amorphous Ga-Zn oxide (Ga:Zn = 1:1), Ga atom (with a share of the trapped electrons; neighbours O at 1.87, 1.89 and 2.10 Å; nearest metal Ga at 2.55 Å; 1.47 Å from the defect) at an O vacancy (charge 0; the missing O was bonded to 2 Ga and 1 Zn; nearest metals Ga at 1.5 Å, Ga at 1.7 Å, Ga at 3.5 Å, Ga at 3.6 Å and Zn at 3.6 Å); HSE06 on r2SCAN geometries (remark: such values missed their lab check; a learned potential made the glass; includes a lasting rearrangement of the glass; the sign means little, as η is near 1); C_Q(⁷¹Ga): 34.4 MHz; asymmetry ηQ of the quadrupole coupling tensor: 0.89
Ir(EtCp)(chd) adsorbed on Ir(100), chd: 1,3-cyclohexadiene; rev-vdW-DF2 (remark: an adsorbed state has a lower form, perhaps behind a barrier); shortest adsorbate-to-substrate C–Ir bond distance: 2.23 Å; max. C-C bond length (adsorbate): 1.54 Å; d_max(Ir-C) within the adsorbate: 2.46 Å
Ru in P63/mmc, free-standing 1.17 nm thick (10-10) film, 10 atomic layers, both faces Ru-terminated and cut 0.78 Å above the next layer, with 8.7 F atoms/nm² adsorbed in an ordered layer on the top face; RPBE on rescaled r2SCAN geometries (remark: not checked against measurements); energy of adsorption per fluorine atom from 1/2 F2, negative when bound, neglecting zero-point vibrations: -2.81 eV
Al(CH3)2 adsorbed on Al-terminated RuAl(100) precovered with 5.6 Cl per nm², 1.07 nm² cell; rev-vdW-DF2 (remark: the search may have missed a lower arrangement of the layer); net QTAIM charge on the adsorbate: 0.59 e; adsorption-induced work function change: -0.56 eV; largest harmonic frequency of the adsorbed species: 3007 1/cm